Compound; Space group; Theory; Result
Mg4Ca3Ge4; Immm, #71; DFT-r2SCAN; density of states at the Fermi energy 0.11 per eV per atom
VLiRbCl6; P312, #149; r²SCAN+U+rVV10; "mh (∥ ab) 9.5 m₀; c-axis hole effective mass 5.3 m₀"
Sn3NiCa3; C2/m, #12; DFT-r2SCAN; volume per atom 26.2 Å^3/atom
MgCu2O4; Pbcm, #57; DFT-r2SCAN; "absolute value of eQV_zz/h at the magnesium nucleus 6.17 MHz; frequency of the uppermost Mg NQR line 1.65 MHz"
InPdBaSi2; I4mm, #107; DFT-r2SCAN; "NN Pd–Si separation 2.47 angstrom; NN In–Si separation 2.80 angstrom; NN Ba–In separation 3.43 angstrom"
BiGaY2; Cmcm, #63; r²SCAN+rVV10; "real dielectric function ε1(633 nm) 7.1; imaginary part of the dielectric function at 633 nm 16"
LiFr2SbBr6; Fm-3m, #225; r²SCAN+rVV10 shifted to the HSE06 gap; "E_onset (direct absorption, α = 10/μm) 3.50 eV; direct absorption coefficient at 589 nm 0.00 per μm; limiting efficiency of a 0.5-micrometre-thick solar cell based on the direct absorption spectrum 1.2 %"
CaCo(SO4)2; C2/m; r²SCAN+U; "NN S–O separation 1.46 angstrom; NN Co–O separation 2.01 angstrom; NN Ca–O separation 2.36 angstrom"
AlGaLa; P-6m2, #187; DFT-r2SCAN; "mean Bader atomic volume of lanthanum 24.7 Å3; mean Bader atomic volume of gallium 31.9 Å3; mean Bader atomic volume of aluminum 17.5 Å3"
GaPdTa; I4mm, #107; DFT-r2SCAN; "interband contribution to ε2 at 3 eV 17; interband contribution to ε2 at 5 eV 13"
NiH2F6; C2/c, #15; DFT-HSE06; theoretical bandgap 5.00 eV
C13H17NO3S3; P-1, #2; r²SCAN+rVV10; volume per atom 9.5 Å^3/atom
AuMg3Ba4; P4/mmm, #123; DFT-r2SCAN; density of states at the Fermi energy 0.95 per eV per atom
Al7Au4Mg3; C2/m, #12; DFT-r2SCAN; density of states at the Fermi energy 0.27 per eV per atom
NH6FeP2O6; P63mc, #186; r²SCAN+U+rVV10 shifted to the HSE06 gap; "E_onset (direct absorption, α = 1/μm) 3.89 eV; theoretical absorption onset relative to the band gap 0.14 eV; E_onset (direct absorption, α = 10/μm) 4.24 eV; direct absorption coefficient at 589 nm 0.00 per μm; limiting efficiency of a 0.5-micrometre-thick solar cell based on the direct absorption spectrum 0.2 %"
SrPd3AuIn; P-6m2; DFT-r2SCAN; "5p orbital population per In atom (occupied states) 2.1; centre of gravity of the occupied In 5p states with respect to the Fermi energy -3.19 eV"
ZrAsS; Immm; DFT-r2SCAN; "mean Bader atomic volume of zirconium 13.0 Å3; mean Bader atomic volume of arsenic 22.9 Å3; mean Bader atomic volume of sulfur 22.2 Å3"
Ga2Cu3Ca2; C2/m, #12; DFT-r2SCAN; "elastic modulus c44 47.3 GPa; elastic modulus c55 27.4 GPa; elastic modulus c66 13.4 GPa; elastic modulus c15 -12.9 GPa; elastic modulus c25 0.6 GPa; elastic modulus c35 22.0 GPa"
Ga3Pt4MgCa2; P-4m2, #115; DFT-r2SCAN; "elastic shear modulus 35.8 GPa; elastic modulus 97.0 GPa; Poisson's ratio (μ) 0.35; volumetric mass density 9.65 g/cm³; inverse volume compressibility 110 GPa; universal anisotropy index A^U 0.39"
Sr2Sb2O2Se3; C2/m, #12; DFT-r2SCAN; "average Sr Bader charge 1.58 e; average Sb Bader charge 1.33 e; average O Bader charge -1.37 e; average Se Bader charge -1.03 e"
Rh7La3P2; Cmmm, #65; DFT-r2SCAN; "La 5d contribution to N(EF) in states per eV per La atom 0.29; La 4f contribution to N(EF) in states per eV per La atom 0.047; Rh 4d contribution to N(EF) in states per eV per Rh atom 0.41; P 3p contribution to N(EF) in states per eV per P atom 0.23"
ZnSrAs2O7; P21/c, #14; DFT-r2SCAN; electron effective mass 0.45 m₀
Ru2SiB2; I4/mmm, #139; DFT-r2SCAN; "volume-specific absorption cross-section σ_abs/V of a small sphere in H₂O (400–700 nm) 7.7 μm²/μm³; volume-specific absorption cross-section σ_abs/V of a small sphere in H₂O (700–1350 nm) 3.7 μm²/μm³"
In2Pd3Y; Pnma, #62; DFT-r2SCAN; formation energy -0.79 eV per atom
BiEuBa2Na3Sb2; Amm2, #38; r²SCAN+rVV10; "a-axis electron effective mass 0.11 m₀; b-axis electron effective mass 0.71 m₀; electron effective mass along c 1.4 m₀"
VAgK2S4; Fddd, #70; DFT-HSE06; "theoretical smallest direct gap 2.40 eV; theoretical E_gap with SO coupling 2.31 eV"
RuY2Si2; C2/m, #12; DFT-r2SCAN; "logarithmic volume derivative of the magnetic moment -1.55; inverse volume compressibility 107 GPa"
Li10N3Br; P-6m2, #187; DFT-HSE06; "theoretical smallest direct gap 2.80 eV; theoretical E_gap with SO coupling 2.48 eV"
In3Pd2NiMg3; P-62m, #189; DFT-r2SCAN; density of states at the Fermi energy 0.35 per eV per atom
Zr2Am2O7 pyrochlore; -; DFT-r2SCAN; "NN Zr–O separation 2.09 angstrom; NN Am–O separation 2.31 angstrom"
C14H7Cl2FN2O3; P-1; r²SCAN+rVV10; "zz component of the F electric-field-gradient tensor in its principal axis system 27.4 ×10²¹ V/m²; ηQ(F) 0.17"
Ga5Ir6Mn; Immm, #71; DFT-r2SCAN; "elastic modulus c11 377 GPa; elastic modulus c12 189 GPa; elastic modulus c13 165 GPa; elastic modulus c22 346 GPa; elastic modulus c23 189 GPa; elastic modulus c33 377 GPa"